diamond (carbon), Y at a substitutional site (YC), charge 0, spin 1/2, about Cs symmetry, nucleus: C with 4 C at 1.49 to 1.59 Å and 1 Y at 2.43 Å, 1.49 Å from the atom with the most spin, mean of 2 alike by PBEsol on HSE06 geometries -> A_iso(¹³C) -9.19 MHz, dipolar ¹³C hyperfine coupling constant T (A∥ = a_iso + 2T) 1.31 MHz, spin density integrated over the atom's Voronoi cell 0.006 electrons
4H-SiC [P63mc], B on C's site next to vanadium (V, which isn't a vacancy) on Si's site, 4H polytype, charge -1, spin 1/2, on the quasi-cubic site of C and the quasi-cubic site of Si, about Cs symmetry, nucleus: C with 3 Si at 1.85 to 1.86 Å and 1 V at 1.97 Å, 1.97 Å from the atom with the most spin, mean of 2 alike by DD-PBE0 on HSE06 geometries (remark: a mean over unlike nuclei or directions; sensitive to the k-mesh) -> A_iso(¹³C) -15.2 MHz, dipolar ¹³C hyperfine coupling constant T (A∥ = a_iso + 2T) 0.70 MHz, spin density integrated over the atom's Voronoi cell -0.003 electrons